Simulation summary

Formula; Symmetry; Theory; Result
Pt8Cu2Au; C2/m; r2SCAN meta-GGA; "mean Bader charge on platinum atoms -0.12 e; mean Bader charge on copper atoms 0.45 e; mean Bader charge on gold atoms 0.03 e"
YAuIn2; Cmcm; r2SCAN meta-GGA; "mean Bader charge on yttrium atoms 1.64 e; mean Bader charge on gold atoms -1.44 e; mean Bader charge on indium atoms -0.10 e"